Calculated properties

| compound | system | method | result |
|---|---|---|---|
| first transition state for hydrolysis of the Si-O bond of the SiO₂ cluster model Si(OSiH₃)(OH)₂-OSiH₃ in aqueous solution | 2 further explicit waters, in pure water, associative path; at this point: Si-O forms | B3LYP-D4/C-PCM | Si-O distance (bond to the leaving group) 1.636 Å; magnitude of the imaginary frequency 90 cm-1; Si-O distance (forming bond) 2.207 Å; angle between the forming bond and the bond to the leaving group 82 degrees |
| the second intermediate in the aqueous cleavage of the Si-O bond of SiF3-OSi(OH)3 (a cluster model of SiO2) by water | 1 further explicit water, in pure water, associative path; at this point: adduct | B3LYP-D4/C-PCM | Si-O distance (bond to the leaving group) 1.664 Å |
| second intermediate in the aqueous cleavage of the Si-O bond of Si(CF3)(OH)2-OSiH3 (a cluster model of a low-k film or a silane's monolayer) by H3PO4 | 3 further explicit waters, etchant at 1 mol/L, associative path; at this point: adduct | B3LYP-D4/C-PCM | Si-O distance (bond to the leaving group) 1.900 Å |
| first transition state in the aqueous cleavage of the Si-O bond of Si(OH)F2-OH by F⁻ with NH4⁺ | 3 further explicit waters, etchant at 1 mol/L, its parts already together, associative path; at this point: Si-F forms | B3LYP-D4/C-PCM | Si-O distance (bond to the leaving group) 1.607 Å; magnitude of the imaginary frequency 111 cm-1; Si-F distance (forming bond) 2.433 Å; angle between the forming bond and the bond to the leaving group 86 degrees |
| third transition state in the aqueous cleavage of the Si-O bond of SiF3-OHf(OH)3 (a cluster model of a silicate of Hf) by HF2⁻ | 3 further explicit waters, etchant at 1 mol/L, associative path; at this point: 2 H transfers | B3LYP-D4/C-PCM | Si-O distance (bond to the leaving group) 1.742 Å; magnitude of the imaginary frequency 633 cm-1 |
| second transition state in the aqueous cleavage of the Si-O bond of SiF3-OSn(OH)3 (a cluster model of a silicate of Sn) by H3PO4 | 3 further explicit waters, etchant at 1 mol/L, associative path; at this point: 2 H transfers | B3LYP-D4/C-PCM | Si-O distance (bond to the leaving group) 1.686 Å; magnitude of the imaginary frequency 629 cm-1 |
| gas-phase protolysis SiH(N(CH3)2)3 + CH3OH → SiH(N(CH3)2)2(OCH3) + HN(CH3)2 | - | ωB97X-D3(BJ) | Si-O distance (new bond in the first product) 1.65 Å; Si-O Mayer bond order (new bond in the first product) 1.15; Hirshfeld charge on the Si in the first product 0.44 e; H-N distance (new bond in the second product) 1.01 Å; H-N Mayer bond order (new bond in the second product) 0.98 |
| third transition state in the aqueous cleavage of the Si-O bond of Si(OSiH3)(OH)2-OH (a cluster model of SiO2) by two HF | 3 further explicit waters, etchant at 1 mol/L, its parts already together, associative path; at this point: Si-O breaks and H transfer | B3LYP-D4/C-PCM | Si-O distance (bond to the leaving group) 2.283 Å; magnitude of the imaginary frequency 157 cm-1 |
| intermediate in the aqueous cleavage of the Si-O bond of Si(OH)2-O in the ring Si(OH)2O(SiH2O)4 (a cluster model of SiO2) by H2PO4⁻ | 3 further explicit waters, etchant at 1 mol/L, associative path; at this point: adduct | B3LYP-D4/C-PCM | Si-O distance (bond to the leaving group) 1.767 Å |
| intermediate formed during Si–O scission of Si(OSiH₃)F₂-OSiH₃ (SiO₂ model cluster) by OH⁻ in water | no further explicit waters, etchant at 1 mol/L, associative path; at this point: adduct | B3LYP-D4/C-PCM | Si-O distance (bond to the leaving group) 1.671 Å |
| first transition state in the aqueous cleavage of the Si-O bond of Si(OH)2-O in the ring Si(OH)2O(SiH2O) (a cluster model of strained SiO2) by H2PO4⁻ | 3 further explicit waters, etchant at 1 mol/L, associative path; at this point: Si-O forms | B3LYP-D4/C-PCM | Si-O distance (bond to the leaving group) 1.690 Å; magnitude of the imaginary frequency 60 cm-1; Si-O distance (forming bond) 2.686 Å; angle between the forming bond and the bond to the leaving group 166 degrees |
| second transition state in the aqueous cleavage of the Si-O bond of Si(OH)3-OB(OH)2 (a cluster model of borosilicate glass) by HF with H3PO4 | 3 further explicit waters, etchant at 1 mol/L, its parts already together, associative path; at this point: H transfer | B3LYP-D4/C-PCM | Si-O distance (bond to the leaving group) 1.735 Å; magnitude of the imaginary frequency 522 cm-1 |